DFT results

Task: estimate the AM05 result for Au2CuSn4 [R-3m].
Answer: formation energy -0.14 eV/atom

Q: What does DFT-r2SCAN give for TiZn2Al5 [C2/m]?
A: The density of states within about 0.2 eV of the Fermi level is 0.305 states/eV per atom.

Q: What does DFT-r2SCAN give for rhodium monoarsenide (RhAs) [Pnma] (-0.8% uniaxial strain along [001])?
A: The longest distance from As to its first shell of neighbours is 2.615 Å and the mean transverse strain is 0.266 %.

Task: estimate the DFT-PBEsol result for platinum(II) bromide (PtBr2) [Pa-3] (on the lattice of PdBr2).
Answer: mean distance to the nearest neighbour 2.609 Å and mean distance from the Pt site to its 6 nearest neighbours 2.609 Å

Q: What does PET-OMat-S (machine-learned potential) give for Fe6GaGe [P-6m2]?
A: The bulk modulus is 123 GPa.

Task: estimate the DFT-PBEsol result for fcc Ir [Fm-3m].
Answer: density 22.72 g/cm³, mean distance to the nearest neighbour 2.708 Å, lattice constant a 3.830 Å and mean distance from the Ir site to its 12 nearest neighbours 2.708 Å
In the lab, Ir (Fm-3m) shows a density of 22.65 g/cm³ (native iridium) and a = 3.839 Å (fcc, synthetic).

Task: estimate the AM05 result for CoIn2 [Fddd] (-0.75% uniaxial strain along [001]).
Answer: density of states within about 0.4 eV of the Fermi level 0.944 states/eV per atom

Task: estimate the r2SCAN+D3(BJ) result for NbMo2Se4Te2 [P-6m2].
Answer: volume 23.0 Å³/atom

Q: What does DFT-HSE06 give for LiNbO3 [P4mm]?
A: The calculated smallest direct gap is 4.205 eV.
In the lab, LiNbO3 (R3c) shows a smallest direct gap of 4.0 eV (single crystal, 298 K, direct transition).

Q: What does MACE-MPA-0 (machine-learned potential) give for Mn5Ga6 [Immm] (remark: without LO-TO splitting)?
A: The highest zone-center phonon is 216 cm-1.

Task: estimate the DFT-r2SCAN result for Pb3ZnSe2Te2 [R-3m] (remark: doubtful: the gap is so narrow that the bands may be inverted).
Answer: hole mass (harmonic mean over directions) 0.192 m_e

Task: estimate the DFT-PBEsol result for Cu2CoI4 [Fmm2] (+2.25% biaxial strain in the (001) plane).
Answer: largest spin moment on one atom 2.105 μB, energy relative to the unstrained cell 2.594 meV/atom and mean in-plane stress, positive in tension 0.644 GPa

Q: What does r2SCANh give for Sb2STe2 [P2/m]?
A: The calculated band gap is 0.48 eV.

Q: What does DFT-PBEsol give for Sn7Ge2Si5 [R3m]?
A: The density of states within about 0.4 eV of the Fermi level is 0.117 states/eV per atom.

Q: What does HSE06+D3 give for As4Te5 [P21/m] (at 2 GPa)?
A: The calculated band gap is 0.94 eV.

Q: What does DFT-HSE06 give for In3Ga3PSb5 [Pmm2] (-3.6% biaxial strain in the (001) plane, other dimensions held)?
A: The density of states within about 0.4 eV of the Fermi level is 0.303 states/eV per atom.

Q: What does SevenNet-0 (machine-learned potential) give for WCrNi6 [Pmm2] (+1% uniaxial strain along [010])?
A: The energy relative to the unstrained cell is 0.779 meV/atom and the uniaxial stress, positive in tension is 2.153 GPa.

Q: What does BEEF-vdW give for Hf2N2Se [P63/mmc]?
A: The elastic constant C33 is 253.6 GPa, the elastic constant C44 is 74.71 GPa, the Poisson's ratio (Hill average) is 0.303, the longitudinal speed of sound in a polycrystal is 4.986 km/s, the transverse speed of sound in a polycrystal is 2.651 km/s and the elastic Debye temperature is 356.6 K.

Q: What does SCAN give for Y4SiGeSe2 [Cmmm]?
A: The calculated band gap is 0.00 eV.

Q: What does PBEsol+DMFT give for Ta15Ru [Pm-3m] (at 10 GPa)?
A: The largest lasting moment of a d shell in the paramagnet is 0.054 μB, the largest instantaneous moment of a d shell is 1.517 μB and the mass enhancement of the quasiparticles is 1.005.

Q: What does DFT-PBEsol give for MoTiCSi [R3m] (at 1.5 GPa)?
A: The density of states within about 0.2 eV of the Fermi level is 0.787 states/eV per atom and the mean Fermi velocity is 3.524 10⁵ m/s.

Task: estimate the DFT-PBEsol result for FrRb2VTe4 [I-42m] (on the lattice of FrRb2TaTe4).
Answer: electron effective mass 0.88 m_e

Task: estimate the MACE-MPA-0 (machine-learned potential) result for Ba3CaPb2O8 [P-3m1].
Answer: lowest optical phonon at the zone centre (negative if imaginary) -132.8 cm⁻¹

Q: What does DFT-r2SCAN give for Y3Sc2Ga2N7 [I4/mmm]?
A: The hole mass (harmonic mean over directions) is 0.361 m_e.